m-Hf₀.₅Zr₀.₅O₂ (111) slab in vacuum (P21/c, 6 cation layers), Hf and Zr in alternate planes, bare, doped with 2 N for O and 1 O vacancy per 49 Å² cell, dopants in the second cation layer
functional: LDA on r2SCAN+rVV10 geometries
remark: the same calculation in r2SCAN+rVV10 missed its lab check; includes a lasting rearrangement of the host
energy of segregation from the center of the slab (negative if exothermic): -0.360 eV per N